First-principles data

With r2SCAN+SOC, we obtain for Ti substituting for Ta in Ta2CoAl3 (R-3m) (1 in 8) a substitution energy E_sub of 0.1 eV.
With HSE06, we obtain for a Te_Sn center in inverse perovskite Sr3SnO (1 out of 8) (remark: doubtful: differences from other cells or methods may come from unequal k-meshes, smearings or other settings) a substitution energy E_sub of 0.0 eV.
Calculations on a Tl_Ga center in trigonal Co2Ga2Ge (cobalt gallium germanide) (P-3m1) (1 out of 12) with r2SCAN+rVV10+SOC (remark: doubtful: it includes the strain energy of another functional's geometry) yield a substitution energy E_sub of 1.7 eV.
Calculations on a Bi_Se center (next to 3 Li, 2 Mn and 1 Sc) in monoclinic Li2ScMnSe4 (lithium scandium manganese selenide) (P2/m) (1 out of 16) with r²SCAN (remark: doubtful: it includes the strain energy of another functional's geometry) yield a substitution energy E_sub of 2.3 eV.